Q: What does HSE06+D3 give for La4Te2I3 in P-3m1?
A: The density is 6.40 g/cm³ and the energy above competing phases is 60 meV/atom.

Task: estimate the r2SCAN meta-GGA result for W2Fe3P in P6_3/mmc.
Answer: density 12.59 g/cm³, energy above competing phases 71 meV/atom, cohesive energy 5.66 eV/atom and states at Fermi level 0.40 per eV per atom

Task: estimate the r2SCAN+rVV10 result for In2BiTe in R-3m.
Answer: density 7.90 g/cm³, energy above competing phases 48 meV/atom, cohesive energy 2.78 eV/atom and states at Fermi level 0.35 per eV per atom

Task: estimate the r2SCANh result for NaErTi2O6 in Pmn2_1.
Answer: density 5.90 g/cm³ and energy above competing phases -3 meV/atom

Task: estimate the r2SCAN+rVV10 result for Cs2PaF6 in Cmcm.
Answer: density 5.79 g/cm³, energy above competing phases -19 meV/atom and cohesive energy 5.27 eV/atom

Task: estimate the r2SCAN+rVV10 result for Ca4Fe9O17 in C2.
Answer: density 4.49 g/cm³, energy above competing phases 17 meV/atom, cohesive energy 5.53 eV/atom and states at Fermi level 0.18 per eV per atom

Q: What does r2SCAN+rVV10 give for BaGeTeO6 in P-6c2?
A: The density is 5.52 g/cm³, the energy above competing phases is -57 meV/atom and the cohesive energy is 4.89 eV/atom.

Task: estimate the r2SCAN meta-GGA result for YCo3Ga2 in P6/mmm.
Answer: density 7.57 g/cm³, energy above competing phases 76 meV/atom, cohesive energy 4.31 eV/atom and states at Fermi level 0.56 per eV per atom

Q: What does r2SCAN meta-GGA give for La2Mn2Co15 in R-3m?
A: The density is 8.27 g/cm³, the energy above competing phases is 41 meV/atom, the cohesive energy is 4.49 eV/atom and the states at Fermi level is 0.58 per eV per atom.

Task: estimate the r2SCAN meta-GGA result for Ti4SiN3 in P63/mmc.
Answer: density 4.99 g/cm³, energy above competing phases 32 meV/atom, cohesive energy 6.34 eV/atom and states at Fermi level 0.45 per eV per atom

Q: What does r2SCAN+rVV10 give for Rb2CuBr5 in P4/mmm?
A: The density is 4.07 g/cm³, the energy above competing phases is 50 meV/atom and the cohesive energy is 2.78 eV/atom.

Q: What does r2SCAN meta-GGA give for ordered Hf1.5Zr0.5N in Pm?
A: The density is 11.68 g/cm³, the energy above competing phases is 5 meV/atom, the cohesive energy is 7.09 eV/atom and the states at Fermi level is 0.40 per eV per atom.

Q: What does r2SCAN meta-GGA give for La5Ru2 in C2/c?
A: The density is 7.06 g/cm³, the energy above competing phases is 6 meV/atom, the cohesive energy is 4.89 eV/atom and the states at Fermi level is 0.95 per eV per atom.

Task: estimate the r2SCAN meta-GGA result for ordered VW0.5Mo0.5 in Fm-3m.
Answer: density 11.05 g/cm³, energy above competing phases 9 meV/atom, cohesive energy 5.83 eV/atom and states at Fermi level 0.73 per eV per atom

Task: estimate the r2SCAN+D4 result for ZnN2H4Te in P21.
Answer: density 3.63 g/cm³ and energy above competing phases 135 meV/atom

Task: estimate the r2SCAN meta-GGA result for TiVGaN in P63mc (no spin).
Answer: density 6.23 g/cm³, cohesive energy 5.33 eV/atom and states at Fermi level 0.586 per eV per atom

Task: estimate the r2SCAN+rVV10 result for TmPdP in Pnma.
Answer: density 9.95 g/cm³, energy above competing phases -25 meV/atom and states at Fermi level 0.02 per eV per atom

Q: What does r2SCAN meta-GGA give for MoGeSi in P4/nmm?
A: The density is 7.26 g/cm³, the energy above competing phases is -6 meV/atom, the cohesive energy is 5.04 eV/atom and the states at Fermi level is 0.12 per eV per atom.

Task: estimate the r2SCAN meta-GGA result for K2Cd(CO3)2 in R-3m.
Answer: density 3.53 g/cm³, energy above competing phases 0 meV/atom and cohesive energy 4.92 eV/atom

Task: estimate the r2SCAN+U result for gadolinium chromium borate (GdCr3(BO3)4) in R32.
Answer: density 4.66 g/cm³ and energy above competing phases 9 meV/atom

Task: estimate the r2SCAN meta-GGA result for Heusler YAu2In in Fm-3m.
Answer: density 11.82 g/cm³, energy above competing phases -13 meV/atom and states at Fermi level 0.39 per eV per atom

Q: What does r2SCAN+U give for cadmium cobaltite spinel?
A: The density is 6.71 g/cm³ and the energy above competing phases is 1 meV/atom.

Q: What does r2SCAN meta-GGA give for Mo3Al2C in P4132?
A: The density is 7.30 g/cm³, the energy above competing phases is 61 meV/atom, the cohesive energy is 5.48 eV/atom and the states at Fermi level is 0.61 per eV per atom.

Task: estimate the vdW-DF3-opt2 result for HfS5 in Cmcm.
Answer: density 4.32 g/cm³, energy above competing phases 122 meV/atom and states at Fermi level 0.01 per eV per atom